Simulation summary

According to r2SCAN meta-GGA, Si2O(O2)3 [R-3m] has an E_f of -1.38 eV/atom.
At the r2SCAN meta-GGA level, triclinic AlNa2K3Ge2S8 [P1, triclinic] shows an E_f of -1.12 eV/atom.
At the r2SCAN+U level, orthorhombic AlCuKO3 [Pmma, orthorhombic] shows an E_f of -2.11 eV/atom.
At the r2SCAN meta-GGA level, monoclinic Ir2NbB2 [C2/m, monoclinic] shows an E_f of -0.43 eV/atom.
According to r2SCAN meta-GGA, hexagonal Ta3Si2N6 [P63/mmc, hexagonal] has an E_f of -1.24 eV/atom.
According to r2SCAN+rVV10, CaSn3Ge4Te8 [Cm] has an E_f of -0.33 eV/atom.
According to DFT (PBEsol), tetragonal NiCoV2 [P4/mmm, tetragonal] has an E_f of -0.19 eV/atom.
According to optB86b-vdW, trigonal SbTe [P-3m1, trigonal] has an E_f of -0.10 eV/atom.
At the r2SCAN+U level, orthorhombic NiCs3O3 [Pbca, orthorhombic] shows an E_f of -1.24 eV/atom.
At the r2SCAN meta-GGA level, rhombohedral Al9Ga6Mg3Sc2 [R-3m, rhombohedral] shows an E_f of -0.19 eV/atom.
At the r2SCAN meta-GGA level, rock-salt TaC [Fm-3m] shows an E_f of -0.69 eV/atom. In the lab, it shows a formation enthalpy of -143.6 kJ/mol (298 K).
According to r2SCAN meta-GGA, orthorhombic Zn2AgTlAs2Se4S2 [I222, orthorhombic] has an E_f of -0.45 eV/atom.